Computed values

PBEsol run on NbTaTi2Si4 (space group Pmm2) finished: cell volume per atom = 14.8 Å³ per atom
PBE run on In2GaAlO6 (space group P-6m2) finished: cell volume per atom = 11.6 Å³ per atom
PBEsol run on TiIr3O8 (space group C2/m), uniaxial [010] strain of +1.2% finished: lattice parameter a = 8.998 angstrom, unit-cell parameter b = 6.263 angstrom, lattice constant c = 4.510 angstrom, density = 9.833 g/cm3, average nearest-neighbor distance = 1.958 angstrom, shortest O nearest-neighbour distance = 1.954 angstrom
r²SCAN run on HfCu3O4 (space group P2/m), at 1.5 GPa finished: max. atomic spin moment m_s = 0.605 Bohr magnetons